At the HSE06 level, HfTi2PdNi3P4 [Pm] (+2% biaxial strain in the (001) plane, other dimensions held) shows a D(E) averaged from about 0.4 eV below to about 0.4 eV above E$_F$ of 0.179 states/eV per atom, a total energy per atom referenced to zero strain of 12.87 meV/atom and a direction-averaged in-plane stress σ$_{ip}$ (positive for tension) of 7.001 GPa.
According to r2SCAN, Mn2Au5 [C2/m] (no spin) has a D(E) averaged from about 0.4 eV below to about 0.4 eV above E$_F$ of 0.983 states/eV per atom and an energy relative to the FM-initialized state of 2591 meV per Mn atom.
At the PBEsol level, PdPt$_3$Se$_8$ [R$\bar{3}$, #148] (+2.4% biaxial strain in the (0001) plane) shows a D(E) averaged from about 0.4 eV below to about 0.4 eV above E$_F$ of 0.608 states/eV per atom, a total energy per atom referenced to zero strain of 9.869 meV/atom and a direction-averaged in-plane stress σ$_{ip}$ (positive for tension) of 3.273 GPa.
According to r2SCAN, SrPt$_2$Zn$_3$ [C2/m, #12] has a D(E) averaged from about 0.4 eV below to about 0.4 eV above E$_F$ of 0.341 states/eV per atom and an E − E(P6/mmm) of 19.76 meV/atom.
At the r2SCAN level, AgPtB [P-3m1] (-2% uniaxial strain along [11-20]) (remark: doubtful: the cells may differ in a second way, such as a distortion that only some of them made, so their differences needn't come from the stated change) shows a D(E) averaged from about 0.4 eV below to about 0.4 eV above E$_F$ of 0.321 states/eV per atom.
At the r2SCAN+SOC level, TaNb$_3$As$_4$Se$_4$ [C2, #5] (at 10 GPa) shows a D(E) averaged from about 0.4 eV below to about 0.4 eV above E$_F$ of 0.547 states/eV per atom.
According to r2SCAN+rVV10, Mg$_3$Y$_2$Lu$_2$Co$_2$ [C2/m, #12] (C2/m order with 75% unlike pairs) has a D(E) averaged from about 0.4 eV below to about 0.4 eV above E$_F$ of 0.816 states/eV per atom.
At the OFR2 level, TiRu$_5$CoAl$_5$ [I$\bar{4}$m2, #119] shows a D(E) averaged from about 0.4 eV below to about 0.4 eV above E$_F$ of 0.678 states/eV per atom.
At the r2SCAN+rVV10 level, ZrNbSe3Te [Pm] shows a D(E) averaged from about 0.4 eV below to about 0.4 eV above E$_F$ of 0.491 states/eV per atom.
According to r2SCAN, TiCo$_6$Ge$_6$ [P6/mmm, #191] has a D(E) averaged from about 0.4 eV below to about 0.4 eV above E$_F$ of 0.632 states/eV per atom.
According to rev-vdW-DF2, Ru$_2$SiGe [P$\bar{3}$m1, #164] has a D(E) averaged from about 0.4 eV below to about 0.4 eV above E$_F$ of 0.235 states/eV per atom.
At the r2SCAN level, Y$_3$GeS$_2$ [C2/c, #15] shows a D(E) averaged from about 0.4 eV below to about 0.4 eV above E$_F$ of 0.262 states/eV per atom.
At the HSE06 level, Al3Sb2As [Cmcm] (+1.2% uniaxial strain along [001]) shows a D(E) averaged from about 0.4 eV below to about 0.4 eV above E$_F$ of 0.263 states/eV per atom.
According to HSE06, In$_5$AlP$_3$Sb$_3$ [Amm2, #38] (+1.6% uniaxial strain along [010]) has a D(E) averaged from about 0.4 eV below to about 0.4 eV above E$_F$ of 0.297 states/eV per atom, a total energy per atom referenced to zero strain of 2.190 meV/atom and a σ (uniaxial, tension positive) of 1.814 GPa.
At the MS0 level, Sn4GaS8 [F-43m] shows a D(E) averaged from about 0.4 eV below to about 0.4 eV above E$_F$ of 0.481 states/eV per atom.
At the WC level, BaAg$_2$ [Cmmm, #65] shows a D(E) averaged from about 0.4 eV below to about 0.4 eV above E$_F$ of 0.439 states/eV per atom.
At the PBEsol level, RhSn$_4$ [P3$_1$21, #152] (+2% biaxial strain in the (11-20) plane, other dimensions held) shows a D(E) averaged from about 0.4 eV below to about 0.4 eV above E$_F$ of 0.354 states/eV per atom, a total energy per atom referenced to zero strain of 10.61 meV/atom and a direction-averaged in-plane stress σ$_{ip}$ (positive for tension) of 3.539 GPa.
According to optB88-vdW, GeGa$_4$STe$_6$ [P$\bar{3}$m1, #164] (on the lattice of GeIn4STe6) has a D(E) averaged from about 0.4 eV below to about 0.4 eV above E$_F$ of 0.474 states/eV per atom.
According to r2SCAN+SOC, Y$_5$ScPt$_3$Pd$_3$ [Imm2, #44] has a D(E) averaged from about 0.4 eV below to about 0.4 eV above E$_F$ of 0.561 states/eV per atom.
At the PBEsol level, Ta$_3$Nb$_2$WC$_6$ [P3m1, #156] shows a D(E) averaged from about 0.4 eV below to about 0.4 eV above E$_F$ of 0.364 states/eV per atom.
According to BEEF-vdW, CsErCdTe$_3$ [Cmcm, #63] (+1.5% uniaxial strain along [001]) has a D(E) averaged from about 0.4 eV below to about 0.4 eV above E$_F$ of 0.805 states/eV per atom, a near-E$_F$ spin polarization of -72.81 % and a largest atomic spin magnetic moment of 2.555 μ_B.
At the AM05 level, Ta$_2$NbWCo$_8$ [P$\bar{4}$m2, #115] shows a D(E) averaged from about 0.4 eV below to about 0.4 eV above E$_F$ of 1.540 states/eV per atom.
According to LDA, AuInF5 [P4/n] (remark: doubtful: differences from other cells or methods may come from unequal k-meshes, smearings or other settings) has a D(E) averaged from about 0.4 eV below to about 0.4 eV above E$_F$ of 0.304 states/eV per atom.
At the LDA level, WTiSSe$_3$ [C2/m, #12] (at 2 GPa) shows a D(E) averaged from about 0.4 eV below to about 0.4 eV above E$_F$ of 0.601 states/eV per atom.
According to r2SCAN, Pt4Ni3Sn [I4/mmm] (spins ferromagnetic) has a D(E) averaged from about 0.4 eV below to about 0.4 eV above E$_F$ of 0.829 states/eV per atom, a near-E$_F$ spin polarization of -59.00 % and a largest atomic spin magnetic moment of 0.955 μ_B.
According to HSE06, Ni2Si [Pnma] (+2% uniaxial strain along [010], other dimensions held) has a D(E) averaged from about 0.4 eV below to about 0.4 eV above E$_F$ of 0.270 states/eV per atom.
At the MS-B86bl level, bcc Fe [Im$\bar{3}$m, #229] (spins up-up-down) shows a D(E) averaged from about 0.4 eV below to about 0.4 eV above E$_F$ of 1.032 states/eV per atom, a near-E$_F$ spin polarization of 11.37 %, a largest atomic spin magnetic moment of 2.199 μ_B and a ΔE vs. the FM-start solution of 99.58 meV per Fe atom. Measurements on Fe (bcc, Im-3m) find an ordered moment of 2.2 μB (for Fe, 0 K, neutron diffraction).
According to rev-vdW-DF2, Hf$_3$CrSe$_8$ [P$\bar{3}$m1, #164] has a D(E) averaged from about 0.4 eV below to about 0.4 eV above E$_F$ of 0.340 states/eV per atom, a near-E$_F$ spin polarization of 49.37 % and a largest atomic spin magnetic moment of 2.645 μ_B.
At the PBEsol level, Y$_2$Cu$_4$Pb$_5$ [I4/mmm, #139] shows a D(E) averaged from about 0.4 eV below to about 0.4 eV above E$_F$ of 0.469 states/eV per atom.
According to r2SCAN, V6TeSe [P3] (at 6 GPa) has a D(E) averaged from about 0.4 eV below to about 0.4 eV above E$_F$ of 0.569 states/eV per atom.
According to r2SCAN, HfZrPd$_{12}$In$_2$ [I4/mmm, #139] has a D(E) averaged from about 0.4 eV below to about 0.4 eV above E$_F$ of 0.365 states/eV per atom, a polycrystalline shear modulus in the Voigt-Reuss-Hill approximation of 70.77 GPa, a Hill-averaged Young's modulus of 186.8 GPa, a C11 of 280.1 GPa, a C12 of 99.77 GPa and a C13 of 139.7 GPa.
At the PBEsol level, InSbTe$_2$ [P4/mmm, #123] (remark: doubtful: the average over energy may be far from the value at the Fermi level itself, and can even change the other way) shows a D(E) averaged from about 0.4 eV below to about 0.4 eV above E$_F$ of 0.393 states/eV per atom.